First-principles data

crystal & system & functional & remark & result \\
\hline
hydroxylated monoclinic HfO2(001), with 7.6 bridging OH per nm², then modified (OH replaced by F: 0.9 per nm²) & recoil ejection of HfF from the surface, outward-normal kick to the whole HfF group incl. shared ligands, 5 Hf-O and 1 F-Hf bonds to the surface, Hf 1.75 Å below the highest atom, 1.06 nm² cell, 0 K & RPBE on r2SCAN geometries & not checked against measurements & energy to remove a neutral HfF fragment to infinity without any relaxation 17.76 eV \\
initially clean α-Al$_{2}$O$_{3}$(0001) after substitution of O by 2 F (5.1 nm⁻²) & recoil ejection of AlF from the surface, outward normal recoil of the whole AlF group, 2 Al-O and 2 Al-F bonds to the surface, Al 1.15 Å below the highest atom, 1.37 nm² cell at 0 K & HSE06 on r2SCAN geometries & not checked against measurements & energy to remove a neutral AlF fragment to infinity without any relaxation 11.57 eV \\
clean Si(100)-p(2×2) buckled-dimer surface after addition of 8.5 H atoms per nm² & recoil ejection of H from the surface, hydrogen at the very top of the slab, attached through 1 H–Si bond, recoiling perpendicularly outward, 0 K, 1.18 nm² cell & PBEsol on r2SCAN geometries & the same calculation in r2SCAN missed its lab check on differences between elements' cohesive energies & energy to remove a neutral H atom to infinity without relaxation 3.51 eV \\